Calculated properties

Within r²SCAN, Ag4 In2 La1 (I4/mmm) is found to have a D(E_F) of 0.36 per eV per atom.

Within r²SCAN, CaMoO₄ (calcium molybdate) (I4₁/amd) is found to have a Pugh's ratio B/G of 2.70, a speed of longitudinal sound waves of 5.65 km/s, a shear sound velocity of 2.81 km/s, an average speed of sound of 3.16 km/s, a characteristic Debye temperature Θ of 382 K and a κ_L,min of 1.0 W/(m K). As measured, CaMoO4 (I41/a) has a longitudinal speed of sound of 5.634 km/s (293 K, Hill average from single-crystal elastic constants), a transverse speed of sound of 3.06 km/s (293 K, Hill average from single-crystal elastic constants) and a Debye temperature of 432.8 K (298 K, from elastic constants, Hill average from single-crystal elastic constants, ultrasonic pulse).

Within r²SCAN, Ag1 La1 Mg2 (Cmcm) is found to have a product of resistivity and electron mean free path along the least favourable axis of 23.4 ×10⁻¹⁶ Ω m².

Within HSE06, Al1 K2 P2 Rb1 (Ibam) is found to have a calculated band gap of 1.39 eV.